DFT results

At the r²SCAN on HSE06 geometries level, a defect pair of a substitutional S impurity at the O site and a substitutional Sn impurity at the Si site in low quartz (O2Si) (charge -1, spin 1/2, about C1 symmetry, nucleus: S with 1 Si at 2.04 Å and 1 Sn at 2.49 Å, part of the defect, 2.49 Å from the atom with the most spin) shows a quadrupole coupling eQVzz/h of ³³S of 19.5 MHz and a net spin on the atom (in its Voronoi cell) of 0.282 electrons.